[HISS] Sc2CuSe [Cmcm], (110) surface, 10.8 Å film (remark: doubtful: it includes the strain energy of another functional's geometry): E_surf = 1.34 J m⁻²
[WC] ScTiSi [P4/nmm], (001) surface, 14.3 Å film (remark: doubtful: it includes the strain energy of another functional's geometry): E_surf = 1.10 J m⁻²